r²SCAN predicts that NiGe (Cmcm) has a shear modulus μ of 43 GPa and an elastic modulus (E) of 118 GPa.
Boltzmann equation in PET-MAD, on a structure that the potential relaxed and DFT didn't predicts that MgPtO3 (R-3) (temperature: 300) has a wave-like tunneling fraction of κL at 300 K from the Boltzmann transport equation with a machine learning potential of 1.24 %, a relative contribution of four-phonon processes to the scattering of heat-carrying modes at 300 K, from the Boltzmann transport equation with a machine-learned potential of 5.0 %, a cutoff MFP giving half of the total lattice thermal conductivity at 300 K by the BTE with a machine-learned force field of 62.8 nm, an a-axis lattice thermal conductivity at 300 K (BTE, machine-learned potential) of 21.50 W/m-K, a lattice thermal conductivity κb at 300 K from BTE calculations with an ML potential of 21.50 W/m-K and a lattice thermal conductivity along the c axis at 300 K (BTE, MLIP) of 12.78 W/m-K.
r²SCAN gives B2O3 (P3121) a theoretical bandgap energy of 7.0 eV. Experimentally, B2O3 (phase not stated) has a band gap of 9.0 eV.
r²SCAN gives a Heusler Co2FeSn(311) slab a specific surface energy of 1.9 J m-2.
r²SCAN predicts that TiW3B4 (Pmm2) has a B0 of 326 GPa.
r²SCAN predicts that Ga2OF4 (P-1) has a mass density of 5.13 g cm⁻³, a decomposition energy ΔEd (compound minus competing phases) of 35 meV atom⁻¹ and a cohesive energy per atom of 4.39 eV per atom.
r²SCAN+rVV10 predicts that Sb2Br5Cl (P1) has a net magnetization of 0.0 μB per atom.
r²SCAN predicts that a TlRhSe2(0001) slab (R-3m) has a work function Φ of 3.1 eV.
HSE06+D3 gives Li3AgH4 (Pmn21) a theoretical direct band gap of 3.59 eV, a mass density of 2.98 g cm⁻³ and a decomposition energy ΔEd (compound minus competing phases) of 83 meV atom⁻¹.
r²SCAN gives ScW2C3 (Immm) a volume per atom of 11 A^3/atom.
HSE predicts that Li2Al4NbVN8 (P21) has a theoretical bandgap energy of 2.8 eV.
Boltzmann equation in the hybrid HSE06, with S's mass set to 16 gives antifluorite Li2S (temperature: 300, grain: 20, mass of: S, mass: 16.0) a HSE06 Boltzmann-transport mean phonon thermal conductivity at 300 K with mass substitution on one element of 14.50 W/m-K, a largest principal value of the HSE06 BTE lattice thermal conductivity tensor at 300 K after mass substitution on one element of 14.50 W/m-K, a lowest directional κL at 300 K from the HSE06 phonon Boltzmann transport equation with one element's mass modified of 14.50 W/m-K, a κL,max/κL,min at 300 K (HSE06 phonon BTE, mass of one element altered) of 1.00, an average isotopically pure lattice thermal conductivity at 300 K (BTE, HSE06, atomic mass of one element changed) of 15.37 W/m-K and an average fractional linewidth Γ/ω at T = 300 K from the HSE06 phonon BTE with a fictitious mass for one atomic species of 1.51 %.
r²SCAN gives CoFe2S4 (Imma) a mass density of 4.33 g cm⁻³, a decomposition energy ΔEd (compound minus competing phases) of 46 meV atom⁻¹, a cohesive energy per atom of 4.20 eV per atom and a density of states at the Fermi level of 0.45 per eV per atom.
r²SCAN predicts that Al4Rh2O9 (P-3c1) (temperature: 300) has a c-axis lattice thermal conductivity at 300 K from the Boltzmann transport equation with r2SCAN of 24.55 W/m-K.
r²SCAN predicts that a ZnTiN2(110) slab (I-42d) has a specific surface energy of 1.8 J m-2.
an optimally tuned hybrid (PBE-based, with a spin-orbit correction) gives Be5Te4S (P21) a theoretical lowest direct band gap minus fundamental band gap from the optimally tuned hybrid of 0.17 eV.
r²SCAN predicts that Mg2SnGeSb4 (I-4) has a theoretical bandgap energy of 0.7 eV.
r²SCAN gives W2Mn3Si (P63/mmc) a volume per atom of 13 A^3/atom.
Boltzmann equation in r²SCAN gives CuCdAlS3 (Cm) a r2SCAN coherence fraction κC/(κP + κC) at 300 K of 2.00 %, a ratio of maximum to minimum directional lattice thermal conductivity at 300 K from the Boltzmann transport equation with the r2SCAN functional of 1.43, a lattice contribution to the thermal conductivity along the least conducting axis at 300 K, calculated by solving the BTE with the r²SCAN functional of 4.84 W/m-K, a mean fractional phonon linewidth ⟨Γ/ω⟩ at T = 300 K from r²SCAN of 3.1 % and a mean κ_lat at T = 300 K obtained by solving the phonon Boltzmann equation with r2SCAN force constants of 5.73 W/m-K.
r²SCAN's bands fitted to HSE06's (with spin-orbit coupling) gives Mg2HgZnSb4 (P21) (temperature: 600, bands: hse06, carriers: electrons, doping: 19) a band gap used in the calculation (HSE06 with spin-orbit coupling) of 0.39 eV.
LDA predicts that TiPdAu3 (Cm) has an E_f of -0.5 eV per atom.
r²SCAN+rVV10 gives K2HgZn2GeTe6 (C2/c) a B0 of 22 GPa.
r²SCAN+rVV10 predicts that Be5ZnAs2Se3 (Imm2) has an E_f of -0.6 eV per atom.
Boltzmann equation in PET-MAD, on a structure that the potential relaxed and DFT didn't predicts that Cs3Ag2CuSi3Te9 (P213) (temperature: 300) has a wave-like tunneling fraction of κL at 300 K from the Boltzmann transport equation with a machine learning potential of 74.26 %, a relative contribution of four-phonon processes to the scattering of heat-carrying modes at 300 K, from the Boltzmann transport equation with a machine-learned potential of 10.3 %, a cutoff MFP giving half of the total lattice thermal conductivity at 300 K by the BTE with a machine-learned force field of 6.8 nm, an a-axis lattice thermal conductivity at 300 K (BTE, machine-learned potential) of 0.16 W/m-K, a lattice thermal conductivity κb at 300 K from BTE calculations with an ML potential of 0.16 W/m-K and a lattice thermal conductivity along the c axis at 300 K (BTE, MLIP) of 0.16 W/m-K.
HSE gives Zn4H2SeBr4 (Cmc21) a theoretical direct band gap of 4.33 eV, a theoretical fundamental gap including spin–orbit effects of 4.17 eV, a mass density of 3.58 g cm⁻³ and a decomposition energy ΔEd (compound minus competing phases) of 53 meV atom⁻¹.
HSE predicts that Pt2IrTeSe5 (Pnma) has a theoretical bandgap energy of 0.7 eV.
r²SCAN predicts that Pt3H2 (R-3c) has a volume per atom of 11 A^3/atom.
r²SCAN gives Mn3Fe4Co8Ge (Pm-3m) a maximum on-site magnetic moment of 3.28 Bohr magnetons, a magnetization of 2.09 T, a Fermi-level spin polarization magnitude of 87 % and a min(E_non-FM) − EFM of 251 meV per magnetic atom.
r²SCAN+U predicts that TiTaVO6 (Pc) has a theoretical direct band gap of 1.18 eV.
r²SCAN+rVV10 gives TlAlSe2 (I4/mcm) a theoretical bandgap energy of 0.8 eV.
r²SCAN+rVV10 gives MgGa2Si2As4 (C2/m) a mass density of 4.26 g cm⁻³, a decomposition energy ΔEd (compound minus competing phases) of 84 meV atom⁻¹ and a cohesive energy per atom of 3.60 eV per atom.
HSE gives BaLa2GeTe2 (P-3m1) a net magnetization of 0.0 μB per atom.